First-principles data

WC-type MoN (P-6m2), +2.25% shear strain between [1-100] and [11-20]
functional: HSE06
remark: without LO-TO splitting
ω_max(Γ): 526 cm^-1

Ag2CdSiS4 (I-42m, #121)
functional: PBEsol
remark: without LO-TO splitting
ω_max(Γ): 497 cm^-1